Calculated properties

Calculations on a (100) slab of PdMnYSi2 (#119) (t_film = 4.0 Å) with PET-OMat-S (machine-learned potential) yield a surface energy of 1.54 J/m².

With LDA, we obtain for a (110) slab of GaCoRuZr (#216) (t_film = 10.8 Å) (remark: doubtful: it includes the strain energy of another functional's geometry) a surface energy of 2.33 J/m².

With rev-vdW-DF2, we obtain for a (110) slab of PtCaP (#26) (t_film = 11.5 Å) (remark: doubtful: it includes the strain energy of another functional's geometry) a surface energy of 1.51 J/m².

Calculations on the (100) surface of LiAuS2 (C2/m) (13.4 Å film) with BEEF-vdW yield a surface energy of 0.26 J/m².

Calculations on a (110) slab of RuW8 (#139) (t_film = 13.3 Å) with SCAN+rVV10 (remark: doubtful: it includes the strain energy of another functional's geometry) yield a surface energy of 3.87 J/m².

With optB86b-vdW, we obtain for a (0001) slab of Al2Zn2Pd3 (#166) (t_film = 13.6 Å) (remark: doubtful: it includes the strain energy of another functional's geometry) a surface energy of 1.35 J/m².

Calculations on the (001) surface of Ca2BiF (P4/nmm) (8.8 Å film) with optB88-vdW yield a surface energy of 0.62 J/m².

Calculations on a (100) slab of HgAg2SI2 (#36) (t_film = 20.3 Å) with r2SCAN yield a surface energy of 0.16 J/m².

With HSE06, we obtain for the (10-10) surface of Ti6AuAs2 (P-62m) (18.2 Å film) (remark: doubtful: it includes the strain energy of another functional's geometry) a surface energy of 2.09 J/m².

Calculations on a (001) slab of distrontium silicate (Sr2SiO4) (#70) (t_film = 12.9 Å) with r2SCAN yield a surface energy of 0.81 J/m².

With r2SCAN, we obtain for a (110) slab of In2Ag2Au7 (#12) (t_film = 12.4 Å) (remark: doubtful: the cells may differ in a second way, such as a distortion that only some of them made, so their differences needn't come from the stated change) a surface energy of 0.84 J/m².

With r2SCAN, we obtain for the (010) surface of Ta2NiGe (P21/m) (5.4 Å film) a surface energy of 2.53 J/m².

Calculations on a (110) slab of SnPb4SeTe4 (#107) (t_film = 9.5 Å) with r2SCAN+SOC (remark: doubtful: it includes the strain energy of another functional's geometry) yield a surface energy of 0.17 J/m².

With PBEsol, we obtain for a (001) slab of Mo8WNb3 (#71) (t_film = 14.2 Å) a surface energy of 3.75 J/m².

With r2SCAN, we obtain for a (11-20) slab of lithium chloride (LiCl) (#194) (t_film = 10.6 Å) a surface energy of 0.31 J/m².

With TM, we obtain for a (010) slab of NiIrCr (#11) (t_film = 10.4 Å) (remark: doubtful: it includes the strain energy of another functional's geometry) a surface energy of 3.01 J/m².

With r2SCAN, we obtain for a (001) slab of Pd5Se4 (#14) (t_film = 10.8 Å) a surface energy of 0.56 J/m².

Calculations on the (11-20) surface of Hf2PtNiSi2 (R3m) (10.4 Å film) with LDA (remark: doubtful: it includes the strain energy of another functional's geometry) yield a surface energy of 2.44 J/m².

Calculations on the (010) surface of Pb2HgS3 (C2/m) (14.8 Å film) with HSE06 yield a surface energy of 0.15 J/m².

Calculations on the (010) surface of AgCdGaTe3 (Cm) (4.4 Å film) with PBEsol yield a surface energy of 0.23 J/m².

With r2SCAN, we obtain for a (100) slab of Zn2CdMg2Se5 (#44) (t_film = 6.2 Å) a surface energy of 0.48 J/m².

With HSE06, we obtain for a (11-20) slab of Cu2MgBa (#166) (t_film = 4.5 Å) (remark: doubtful: it includes the strain energy of another functional's geometry) a surface energy of 0.62 J/m².

With PET-OMat-S (machine-learned potential), we obtain for a (110) slab of Cu2Au4Sr3 (#12) (t_film = 8.3 Å) a surface energy of 0.66 J/m².

Calculations on a (10-10) slab of Au2U (#191) (t_film = 4.1 Å) with rVV10 (remark: not the ground state; doubtful: it includes the strain energy of another functional's geometry) yield a surface energy of 1.39 J/m².

With MACE-MPA-0 (machine-learned potential), we obtain for a (010) slab of SnAg4Pd (#12) (t_film = 8.5 Å) a surface energy of 0.81 J/m².

With PBEsol, we obtain for a (001) slab of vanadium(III) oxyfluoride (VOF) (#92) (t_film = 7.6 Å) a surface energy of 1.32 J/m².

Calculations on a (100) slab of Cu9Ca2Sr (#12) (t_film = 8.4 Å) with PET-MAD-S 1.6 (machine-learned potential) yield a surface energy of 1.04 J/m².

Calculations on a (110) slab of MnP-type palladium monosilicide (#62) (t_film = 4.4 Å) with r2SCAN yield a surface energy of 1.47 J/m².

With PET-OMat-S (machine-learned potential), we obtain for the (010) surface of Ba2PtAs2 (C2/m) (4.3 Å film) a surface energy of 0.52 J/m².

Calculations on a (010) slab of TiAs2-type hafnium diantimonide (t_film = 3.7 Å) with r2SCAN yield a surface energy of 0.79 J/m².

With HSE06, we obtain for a (010) slab of Au2CoLa5 (#55) (t_film = 12.4 Å) (remark: doubtful: it includes the strain energy of another functional's geometry) a surface energy of 0.73 J/m².

With rev-vdW-DF2, we obtain for a (110) slab of Pt4MoW (#123) (t_film = 3.9 Å) (remark: doubtful: it includes the strain energy of another functional's geometry) a surface energy of 2.72 J/m².